DFT results

glassy InGaZnO4, O atom (bonded to 1 In, 1 Ga and 1 Zn; 2.82 Å from the defect) at an O vacancy (charge 0; the missing O was bonded to 2 In and 1 Ga; nearest metals In at 1.4 Å, Ga at 1.7 Å, In at 2.2 Å, Ga at 3.7 Å and Ga at 3.7 Å) by HSE06 on r2SCAN geometries (remark: such values missed their lab check; a learned potential made the glass) -> C_Q (e²qQ/h) of ¹⁷O 5.49 MHz
amorphous InGaZnO_x (In/Ga/Zn molar ratio 5/1/3), O atom (bonded to 3 In and 1 Zn at 2.07 to 2.23 Å), quenched structure 3, no defects by LAK on r2SCAN geometries (remark: such values missed their lab check; a learned potential made the glass) -> C_Q (e²qQ/h) of ¹⁷O 1.99 MHz
amorphous InGaZnO_x (In/Ga/Zn molar ratio 1/1/4), O atom (bonded to 4 Zn at 1.96 to 2.07 Å), quenched structure 4, no defects by LAK on r2SCAN geometries (remark: such values missed their lab check; a learned potential made the glass) -> C_Q (e²qQ/h) of ¹⁷O 1.62 MHz
amorphous InGaZnO_x (In/Ga/Zn molar ratio 1/3/2), O atom (bonded to 1 In, 1 Ga and 2 Zn; 3.84 Å from the defect) at interstitial H (charge +1; as a hydroxyl; nearest metals Ga at 2.3 Å, Zn at 2.7 Å, In at 2.7 Å, Ga at 2.9 Å and In at 2.9 Å) by LAK on r2SCAN geometries (remark: such values missed their lab check; a learned potential made the glass) -> C_Q (e²qQ/h) of ¹⁷O 0.87 MHz
amorphous In-Ga-Zn oxide (In:Ga:Zn = 2:3:1), O atom (bonded to 3 Ga at 1.85 to 1.93 Å), defect-free, quenched sample 2 by LAK on r2SCAN geometries (remark: such values missed their lab check; a learned potential made the glass) -> C_Q (e²qQ/h) of ¹⁷O 4.47 MHz
a-InGaO (In:Ga = 3:1), O atom (bonded to 3 In at 2.04 to 2.08 Å), quenched structure 2, no defects by LAK on r2SCAN geometries (remark: such values missed their lab check; a learned potential made the glass) -> C_Q (e²qQ/h) of ¹⁷O 4.50 MHz
amorphous In-Ga-Zn oxide (In:Ga:Zn = 2:1:2), O atom (bonded to 2 In, 1 Ga and 1 Zn at 1.91 to 2.32 Å), defect-free, quenched sample 2 by LAK on r2SCAN geometries (remark: such values missed their lab check; a learned potential made the glass; the sign means little, as η is near 1) -> C_Q (e²qQ/h) of ¹⁷O 2.54 MHz
amorphous In-Ga-Zn oxide (In:Ga:Zn = 1:4:1), O atom (bonded to 3 Ga; 3.03 Å from the defect) at an O vacancy (charge +2; the missing O was bonded to 3 Ga; nearest metals Ga at 1.8 Å, Ga at 2.1 Å, Ga at 2.3 Å, In at 2.8 Å and Ga at 3.3 Å) by HSE06 on r2SCAN geometries (remark: such values missed their lab check; a learned potential made the glass; includes a lasting rearrangement of the glass) -> C_Q (e²qQ/h) of ¹⁷O -5.13 MHz
glassy In2O3, O atom (bonded to 4 In; 2.90 Å from the defect) at an O vacancy holding one H (charge +1; as H on metal; the missing O was bonded to 3 In; nearest metals In at 2.2 Å, In at 2.2 Å, In at 2.3 Å, In at 3.8 Å and In at 3.8 Å) by HSE06 on r2SCAN geometries (remark: such values missed their lab check; a learned potential made the glass) -> C_Q (e²qQ/h) of ¹⁷O -2.19 MHz
amorphous InGaZnO_x (In/Ga/Zn molar ratio 2/1/1), O atom (bonded to 2 In, 1 Ga and 1 Zn; 2.80 Å from the defect) at an O vacancy holding one H (charge +1; as H on metal; the missing O was bonded to 2 In, 1 Ga and 1 Zn; nearest metals In at 2.1 Å, Zn at 2.2 Å, In at 2.2 Å, Ga at 2.5 Å and Zn at 3.0 Å) by LAK on r2SCAN geometries (remark: such values missed their lab check; a learned potential made the glass) -> C_Q (e²qQ/h) of ¹⁷O -2.03 MHz
a-InZnO (In:Zn = 2:1), O atom (bonded to 2 In and 2 Zn at 1.94 to 2.27 Å), quenched structure 1, no defects by r2SCAN with semicore states (remark: such values missed their lab check; a learned potential made the glass) -> C_Q (e²qQ/h) of ¹⁷O -0.83 MHz
amorphous In-Ga-Zn oxide (In:Ga:Zn = 1:1:2), O atom (bonded to 1 Ga and 3 Zn; 3.84 Å from the defect) at interstitial H (charge -1; as H on metal; nearest metals Zn at 1.7 Å, Zn at 1.8 Å, Ga at 2.2 Å, Zn at 2.9 Å and Zn at 3.1 Å) by HSE06 on r2SCAN geometries (remark: such values missed their lab check; a learned potential made the glass; usually not the lowest form at this charge; includes a lasting rearrangement of the glass) -> C_Q (e²qQ/h) of ¹⁷O 2.28 MHz